Calculated properties

InGa3NP2As (space group Pmm2) (+1.5% (001) biaxial strain) was studied in GW (G0W0 from r2SCAN), where its calculated lowest direct band-gap energy E_dir equals 0.703 eV. ordered Ge0.5Si2.5N4 (space group F-43m) was studied in HSE06, where its calculated lowest direct band-gap energy E_dir equals 4.939 eV.